1. zinc-blende InP [F-43m], Cd on In's site next to Cd on In's site, charge -1, spin 1/2, about C2v symmetry, nucleus: Cd with 4 P at 2.54 to 2.60 Å, part of the defect, 2.6 Å from the atom with the most spin, mean of 2 alike: HSE06 (remark: probably depends on the cell's size; the isotropic part lacks core polarization) principal ¹¹¹Cd hyperfine value (smallest in size) 110 MHz, principal ¹¹¹Cd hyperfine value (middle in size) 168 MHz, principal ¹¹¹Cd hyperfine value (largest in size) 177 MHz
2. wurtzite GaN [P63mc], Cd on Ga's site next to Fe on Ga's site, charge 0, spin 2, about C1 symmetry, nucleus: Cd with 4 N at 2.16 to 2.24 Å, part of the defect, 3.2 Å from the atom with the most spin: HSE06 (remark: the isotropic part lacks core polarization) principal ¹¹¹Cd hyperfine value (smallest in size) -42.4 MHz, principal ¹¹¹Cd hyperfine value (middle in size) -51.1 MHz, principal ¹¹¹Cd hyperfine value (largest in size) -53.5 MHz